DFT results

Formula & Space group & System & Method & Remark & Result \\
\hline
intermetallic Fe$_{2}$AgGa$_{3}$ & P4/mmm, tetragonal & - & HSE06 & doubtful: it relaxed to a cell whose proportions differ from the given one's by over 8%; without LO-TO splitting & highest phonon wavenumber at q = 0 (without LO–TO splitting) 211 cm-1 \\
IrTeF & P3m1, trigonal & - & rev-vdW-DF2 & - & ΔH$_{f}$ -0.6 eV/atom \\
Ni4SiGe3 & Pm & +3% biaxial strain in the (010) plane, other dimensions held & r2SCAN & doubtful & E$_{strain}$ 22.82 meV atom⁻¹ \\
ordered Hf$_{0.5}$Zr$_{0.5}$Al$_{2}$ & F-43m, cubic & - & r2SCAN & - & DOS within ~0.2 eV of E$_{F}$ 0.320 states/eV per atom \\